r²SCAN run on SrLu2O4 (strontium lutetium oxide) (space group Pnma, No. 62), (100) face finished: E_surf = 1.2 J m-2
r²SCAN run on Ti3Mo3B4 (titanium molybdenum boride) (space group Amm2, No. 38), (011) face finished: E_surf = 3.6 J m-2
r²SCAN run on Ca1 O6 Si1 Te1(10-11) (space group P312, No. 149) (remark: may be polar) finished: E_surf = 1.2 J m-2
r²SCAN run on Ti3Nb2Ge3 (space group P63/mcm), (11-22) surface finished: E_surf = 1.9 J m-2
r²SCAN run on KAg9Zn2 (space group I41/amd), (101) surface finished: E_surf = 0.8 J m-2
r²SCAN run on Fe4CoAl intermetallic (space group P4/mmm, No. 123), (103) face finished: E_surf = 2.3 J m-2
r²SCAN run on K2AuBi intermetallic (space group Cmcm, No. 63), (110) face finished: E_surf = 0.3 J m-2
r²SCAN run on MgAu7Al2 intermetallic (space group I4/mmm, No. 139), (101) face finished: E_surf = 1.0 J m-2
r2SCAN+rVV10 run on ZnAs2 (space group P21/c), (210) surface finished: E_surf = 0.6 J m-2
r²SCAN run on La5Ag3 intermetallic (space group I4/mcm, No. 140), (102) face finished: E_surf = 0.8 J m-2
r²SCAN run on KPtBi2 intermetallic (space group R3m, No. 160), (10-17) face (remark: perhaps lowered by a distortion) finished: E_surf = 0.4 J m-2
r2SCAN+rVV10 run on As16 S17(111) (space group P2, No. 3) finished: E_surf = 0.1 J m-2
r²SCAN run on Ta3Al2Si4 (tantalum aluminum silicide) (space group C2, No. 5), (20-1) face finished: E_surf = 2.2 J m-2
r2SCAN+rVV10 run on BaCaSn intermetallic (space group Pnma, No. 62), (100) face finished: E_surf = 0.7 J m-2
r2SCAN+rVV10 run on C1 F4(31-2) (space group C2/c, No. 15) finished: E_surf = 0.1 J m-2
r²SCAN run on CaTaN2 (calcium tantalum nitride) (space group R-3m, No. 166), (10-14) face finished: E_surf = 1.0 J m-2
r²SCAN run on Rh8Pd intermetallic (space group I4/mmm, No. 139), (301) face finished: E_surf = 2.1 J m-2
r²SCAN run on Mn3Co (space group Cmcm), (010) surface finished: E_surf = 1.9 J m-2
r²SCAN run on Mn6Co6Ga3Ge (manganese cobalt gallium germanide) (space group R-3m, No. 166), (01-18) face finished: E_surf = 2.0 J m-2
r²SCAN run on Cd1 Cu2 Ge1 S2 Te2(100) (space group C2, No. 5) finished: E_surf = 0.3 J m-2
r²SCAN run on As4 Si3(211) (space group P-43m, No. 215) (remark: may be polar) finished: E_surf = 0.8 J m-2
r²SCAN run on YCuPb intermetallic (space group P63mc, No. 186), (10-13) face finished: E_surf = 1.2 J m-2
r²SCAN run on Sr2FeH6 (strontium iron hydride) (space group Fm-3m, No. 225), (111) face, NM calculation finished: E_surf = 0.6 J m-2
r²SCAN run on VNiGe (vanadium nickel germanide) (space group Pnma, No. 62), (101) face finished: E_surf = 2.0 J m-2